{"compound": "a-InGaZnO (In:Ga:Zn = 4:2:3)", "system": "In atom (bonded to 4 O; 2.71 Å from the defect) at interstitial H (charge +1; as a hydroxyl; nearest metals Zn at 2.4 Å, In at 2.5 Å, Zn at 2.6 Å, In at 2.7 Å and Ga at 3.0 Å)", "method": "LAK on r²SCAN geometries", "remark": "such values missed their lab check, which had only other elements; a learned potential made the glass; the sign means little, as η is near 1", "QCC C_Q for In-115 [MHz]": -223}